1. rhombohedral InSbSn (R3m): r2SCAN density of states within about 0.2 eV of the Fermi level 0.409 states/eV per atom
2. tetragonal GaNi2Ti (P4/mmm), +1.6% (001) biaxial strain: MS1 density of states within about 0.2 eV of the Fermi level 0.750 states/eV per atom, mean Fermi velocity 2.748 10⁵ m/s, energy relative to the unstrained cell 3.868 meV/atom, mean in-plane stress, positive in tension 3.210 GPa
3. tetragonal Ir8Ta (I4/mmm): SCAN density of states within about 0.2 eV of the Fermi level 0.837 states/eV per atom
4. WMoRuCo (Pmm2): LAK density of states within about 0.2 eV of the Fermi level 1.006 states/eV per atom, mean Fermi velocity 3.572 10⁵ m/s
5. Ba3Mg3In2Ga (P-62m): r2SCAN+SOC density of states within about 0.2 eV of the Fermi level 0.853 states/eV per atom
6. orthorhombic Au6Cu2Zn (Fmmm): HSE12s (remark: doubtful: it relaxed to a cell whose proportions differ from the given one's by over 8%) density of states within about 0.2 eV of the Fermi level 0.235 states/eV per atom
7. tetragonal MgPd5Sn (P4/mmm): PBEsol+SOC density of states within about 0.2 eV of the Fermi level 0.611 states/eV per atom
8. monoclinic Si4TiWZr2 (Pm), +1.5% (001) biaxial strain: SCAN density of states within about 0.2 eV of the Fermi level 0.510 states/eV per atom
9. cubic AgGaLa2 (Fm-3m): PBEsol density of states within about 0.2 eV of the Fermi level 1.109 states/eV per atom, mean Fermi velocity 2.864 10⁵ m/s, shear modulus (Hill average) 15.77 GPa, Young's modulus (Hill average) 43.32 GPa, elastic constant C11 66.15 GPa, elastic constant C12 52.25 GPa
10. tetragonal Ag2HfRh4Si (P4/mmm), at the lattice parameters of HfRh4Zn2Si: PBEsol density of states within about 0.2 eV of the Fermi level 0.565 states/eV per atom, shear modulus (Hill average) 63.46 GPa, Young's modulus (Hill average) 177.5 GPa, elastic constant C11 387.1 GPa, elastic constant C12 193.8 GPa, elastic constant C13 286.2 GPa
11. Pt3CoGe4 (Pm): OFR2 density of states within about 0.2 eV of the Fermi level 0.340 states/eV per atom
12. trigonal CSi5Sn2 (P3m1): HSE06 density of states within about 0.2 eV of the Fermi level 0.153 states/eV per atom
13. CTi2 (P-3m1), on the lattice of CV2: r2SCAN density of states within about 0.2 eV of the Fermi level 0.541 states/eV per atom, mean Fermi velocity 3.199 10⁵ m/s, shear modulus (Hill average) 103.9 GPa, Young's modulus (Hill average) 278.5 GPa, elastic constant C11 592.1 GPa, elastic constant C12 160.8 GPa
14. Cu2O (Fm-3m): LDA density of states within about 0.2 eV of the Fermi level 1.318 states/eV per atom, mean Fermi velocity 1.155 10⁵ m/s
15. CoNiP (P4/nmm), -3% biaxial strain in the (100) plane: OFR2 (remark: doubtful: the average over energy may be far from the value at the Fermi level itself, and can even change the other way) density of states within about 0.2 eV of the Fermi level 0.185 states/eV per atom
16. Pt5Ag3 (R-3m): PBEsol (remark: doubtful) density of states within about 0.2 eV of the Fermi level 0.676 states/eV per atom